Crystal & Space group & System & Method & Remark & Result \\
\hline
ScInSe2 & R-3m & - & r2SCANh+SOC & - & calculated bandgap 0.73 eV \\
La$_3$HfBi$_5$ & P6$_3$/mcm & Y-on-La substitution (Y$_{La}$), on 1 of 12 sublattice sites & vdW-DF & - & density of states within about 0.4 eV of the Fermi energy 0.333 states/eV per atom \\
NiPdPt6Ge4 & Pm & - & r2SCAN meta-GGA & - & ΔE$_f$ -0.36 eV per atom \\
ZrTi3Se8 & - & neutral Zr-on-Ti antisite in a sheet, 36-atom cell, from the pure elements & DFT-LDA & doubtful: it includes the strain energy of another functional's geometry & energy of formation -0.82 eV \\